First-principles data

[r2SCAN] Mg3V2O8 (Cmce), P substituting for O (site 1 of 3), 1 in 16: ΔE_sub = 7.4 eV
[SevenNet-l3i5 (machine-learned potential)] CdO (Fm-3m), Br substituting for O, 1 in 16: ΔE_sub = 2.8 eV
[PET-OMat-S+D3(BJ) (machine-learned potential)] HgCuAgSiS4 (No. 82), Se_S, substitution level 1/16: ΔE_sub = 0.4 eV
[optB88-vdW] anti-K2NiF4-type Bi2Ca4O, Se_Bi, substitution level 1/10 (remark: doubtful: it includes the strain energy of another functional's geometry): ΔE_sub = -0.7 eV
[PBEsol] Sn2GeSi2 (C2/m), In substituting for Ge, 1 in 6: ΔE_sub = 0.7 eV
[OFR2] In3Pt2 (No. 164), Au_In (11-fold site), substitution level 1/18 (remark: doubtful: it includes the strain energy of another functional's geometry): ΔE_sub = 0.7 eV
[r2SCAN+D3(BJ)-ATM] CdGeP2 chalcopyrite, vanadium on the Ge site, substitution level 1/8 (remark: doubtful: it includes the strain energy of another functional's geometry): ΔE_sub = 0.0 eV
[HSE06] β-ZnB4O7, Al_B (site 1 of 2), substitution level 1/16 (remark: doubtful: it includes the strain energy of another functional's geometry): ΔE_sub = -1.0 eV
[PBEsol] Rb2NaCuF6 (Fm-3m), Ag substituting for Cu, 1 in 4: ΔE_sub = 1.7 eV
[PBEsol] ThRh2B2C (I4/mmm), N substituting for B, 1 in 10: ΔE_sub = 2.1 eV
[PBEsol] delafossite CuYO2 (No. 166), W_Cu, substitution level 1/13: ΔE_sub = 2.6 eV
[BEEF-vdW] CoTiGe (No. 62), Ga_Ge, substitution level 1/8: ΔE_sub = 0.6 eV
[r2SCAN] TlBa2KI6 (No. 146), Na_Ba (site 1 of 2), substitution level 1/8: ΔE_sub = 3.9 eV
[BEEF-vdW] GaNiPd (No. 129), Al_Ga, substitution level 1/8: ΔE_sub = -0.4 eV
[SevenNet-l3i5 (machine-learned potential)] Zn4Pt4La3 (No. 12), Ga_Zn, substitution level 1/12: ΔE_sub = -0.3 eV
[HSE06] GaZnTiZr (No. 119), vanadium on the Zr site, substitution level 1/8: ΔE_sub = 0.6 eV